Simulation summary

| Crystal | Symmetry | Theory | Result |
|---|---|---|---|
| hexagonal Zn2Ir3La | #191 | DFT-HSE06 | density of states within about 0.2 eV of the Fermi level 0.445 states/eV per atom |
| rhombohedral Pb4MgSe2Te3 | #160 | DFT-r2SCAN | volume 41 Å³ per atom |